{"formula": "tetragonal MgCuSTe", "sg": "P4/mmm", "xc": "rVV10+SOC", "calculated band gap [eV]": 0.0}
{"formula": "orthorhombic Hf3SiO", "sg": "Cmcm", "case": "under an applied pressure of 4.5 GPa", "xc": "r²SCAN", "calculated band gap [eV]": 0.0}
{"formula": "monoclinic Ag2LaSbTe3S", "sg": "Pm", "case": "lattice fixed to that of Na2LaSbTe3S", "xc": "GW (G0W0 from r²SCAN)", "calculated band gap [eV]": 1.0}
{"formula": "hexagonal CuBiO2 (copper bismuth oxide)", "sg": "P63/mmc", "xc": "DFT-LDA", "calculated band gap [eV]": 0.2}
{"formula": "VRhCoIr", "sg": "Pmmm", "case": "+1.6% biaxial strain in the (001) plane", "xc": "r²SCAN", "calculated band gap [eV]": 0.0}
{"formula": "tetragonal La2Pd4Al3Si (lanthanum palladium aluminum silicide)", "sg": "P-4m2", "case": "biaxially strained by +2.4% in the (100) plane", "xc": "r²SCAN+SOC", "calculated band gap [eV]": 0.0}
{"formula": "monoclinic Li4SiGeS6", "sg": "Cm", "case": "biaxially strained by +3% in the (001) plane", "xc": "HSE", "calculated band gap [eV]": 2.5}
{"formula": "NbIr", "sg": "Pnma", "xc": "HISS", "calculated band gap [eV]": 0.0, "experimental value": "NbIr (phase not stated): band gap = 0 eV (a metal, no gap)"}
{"formula": "orthorhombic TaNiTe5 (tantalum nickel telluride)", "sg": "Cmcm", "xc": "r²SCAN+rVV10", "calculated band gap [eV]": 0.0}
{"formula": "rhombohedral BSe", "sg": "R-3m", "case": "under an applied pressure of 1 GPa", "xc": "TASK", "calculated band gap [eV]": 2.5}
{"formula": "K3TaSe3Te", "sg": "Cmc21", "xc": "HSE12s", "calculated band gap [eV]": 2.5}
{"formula": "monoclinic Ag2CdSiSe2Te2", "sg": "Cm", "xc": "HSE", "calculated band gap [eV]": 1.2}
{"formula": "tetragonal Mo2VSi2 (molybdenum vanadium silicide)", "sg": "P4/mbm", "xc": "LDA (VWN)", "calculated band gap [eV]": 0.0}
{"formula": "BeCu2GeS4", "sg": "I-4", "xc": "HSE", "calculated band gap [eV]": 2.4}
{"formula": "tetragonal AgGaS2", "case": "biaxially strained by -0.8% in the (110) plane", "xc": "GLLB-SC", "calculated band gap [eV]": 2.3, "experimental value": "unstrained AgGaS2 (chalcopyrite, I-42d): band gap = 2.75 eV"}
{"formula": "La5Cd2Sn", "sg": "I4/mcm", "case": "on the lattice of La5Zn2Sn", "xc": "HSE", "calculated band gap [eV]": 0.0}